We ran evGW0@r²SCAN on Sr2Sb2O7 (space group Imma) and found that its computed band gap is 4.05 eV. In the lab, Sr2Sb2O7 (Imma) shows a band gap of 3.86 eV.
When La<sub>6</sub>N<sub>4</sub>SeS (space group C2/m) is calculated with DFT (LDA), the formation energy is -1.81 eV/atom.
We ran r²SCAN+SOC on RuAl (ruthenium aluminide) (space group P2/m) and found that its density of states within about 0.2 eV of the Fermi level is 0.493 states/eV per atom.
We ran hybrid DFT (HSE06) on In<sub>2</sub>Se (indium(I) selenide) (space group Cmcm) and found that its volume is 27.2 Å³/atom.
When AgAlSiS<sub>4</sub> (space group I-4) is calculated with DFT (LDA), the mean electron effective mass is 0.68 m_e.
We ran hybrid DFT (HSE06) on ScN (scandium mononitride) (space group P-6m2) and found that its lowest optical phonon at the zone centre (negative if imaginary) is 83.85 cm⁻¹.
When MnGe (manganese monogermanide) (space group P6/mmm) (with the lattice vectors of MnSn) is calculated with HISS (remark: without LO-TO splitting), the highest zone-center phonon frequency is 248 cm-1.
We ran DFT (r2SCAN) on BaAu<sub>2</sub>SiTe<sub>3</sub>Se (space group P1) (-1.6% axial strain in the [100] direction) and found that its computed band gap is 0.77 eV.